DFT (PBEsol) run on SnGe7 (tin germanide) (P3m1), point defect Bi(Sn), 1/4 substitution finished: lattice parameter a = 4.103 Å, cell length c = 13.51 Å, mean dopant-site bond length (CN = 4) = 2.716 Å, lattice volume change on a per-atom basis = 1.022 %
DFT (PBE) run on HfZrO4 (HZO) (Pc) finished: lattice parameter a = 5.175 Å, lattice parameter b = 5.227 Å, cell length c = 5.365 Å
DFT (PBE) run on CdHgSSe (R3m) finished: lattice parameter a = 4.318 Å, cell length c = 21.11 Å, D_calc = 6.197 g cm⁻³, average nearest-neighbor distance ⟨dNN⟩ = 2.607 Å, minimum nearest-neighbour distance = 2.570 Å
DFT (PBEsol) run on TiMoNi4 (C2/m) finished: lattice parameter a = 8.445 Å, lattice parameter b = 2.660 Å, cell length c = 6.956 Å, D_calc = 8.827 g cm⁻³, average nearest-neighbor distance ⟨dNN⟩ = 2.522 Å, cell angle beta (conventional cell) = 114.3 °
DFT-LDA run on ScGa3Al2N6 (scandium gallium aluminum nitride) (P3m1) finished: lattice parameter a = 3.179 Å, cell length c = 15.44 Å
DFT (PBEsol) run on In2AsP (P-4m2), point defect Se(P) (site 1 of 2), 1/6 substitution finished: lattice parameter a = 4.267 Å, cell length c = 18.05 Å, mean dopant-site bond length (CN = 4) = 2.729 Å, lattice volume change on a per-atom basis = 2.272 %
rev-vdW-DF2 run on WMoO4Br4 (Pm) finished: lattice parameter a = 3.874 Å, lattice parameter b = 8.469 Å, cell length c = 7.628 Å, D_calc = 4.402 g cm⁻³, average nearest-neighbor distance ⟨dNN⟩ = 2.056 Å, cell angle beta (conventional cell) = 90.03 °
r2SCAN meta-GGA run on SnCdSe2 (tin cadmium selenide) (P4/mmm), point defect Ga(Cd), 1/8 substitution finished: lattice parameter a = 4.139 Å, cell length c = 5.841 Å, mean dopant-site bond length (CN = 6) = 3.027 Å, lattice volume change on a per-atom basis = -0.066 %
DFT (PBEsol) run on Si5C3Ge2 (Imm2), Ga substituting for Si (site 3 of 3), 10% Ga finished: lattice parameter a = 3.245 Å, lattice parameter b = 17.11 Å, cell length c = 5.025 Å, mean dopant-site bond length (CN = 2) = 2.048 Å, lattice volume change on a per-atom basis = 0.930 %
r2SCAN meta-GGA run on 6H-silicon carbide (P63mc), point defect N(C) (site 2 of 3), with 16.7% nitrogen finished: lattice parameter a = 3.076 Å, cell length c = 14.92 Å, mean dopant-site bond length (CN = 4) = 1.869 Å, lattice volume change on a per-atom basis = -1.308 %
rev-vdW-DF2 run on MoWTe4 (molybdenum tungsten telluride) (P-6m2) finished: lattice parameter a = 3.535 Å, cell length c = 14.09 Å
DFT (PBEsol) run on GeSiO4 (Pmn21) finished: lattice parameter a = 2.781 Å, lattice parameter b = 8.651 Å, cell length c = 4.302 Å, D_calc = 5.285 g cm⁻³, average nearest-neighbor distance ⟨dNN⟩ = 1.813 Å, minimum nearest-neighbour distance = 1.790 Å
DFT (PBEsol) run on Pt2Ga3 (P-3m1) finished: lattice parameter a = 4.225 Å, cell length c = 5.260 Å [experiment: a = 4.22, c = 5.17 Å (D5_13)]
r2SCAN meta-GGA run on KGeI3 (potassium germanium iodide) (R3m) finished: lattice parameter a = 8.284 Å, cell length c = 11.26 Å, D_calc = 3.667 g cm⁻³, average nearest-neighbor distance ⟨dNN⟩ = 2.933 Å, mean bond length at the K site for 12-fold coordination = 4.298 Å
DFT (PBEsol) run on Sr2TiNbO6 (I4/m), Sc substituting for Sr, 1 in 6 finished: lattice parameter a = 5.543 Å, cell length c = 7.886 Å, mean dopant-site bond length (CN = 12) = 2.685 Å, lattice volume change on a per-atom basis = -1.841 %
r2SCAN+D3(BJ) run on ZrPtS2Se2 (Pm) finished: lattice parameter a = 5.953 Å, lattice parameter b = 3.673 Å, cell length c = 6.040 Å, D_calc = 6.397 g cm⁻³, average nearest-neighbor distance ⟨dNN⟩ = 2.469 Å, cell angle beta (conventional cell) = 91.94 °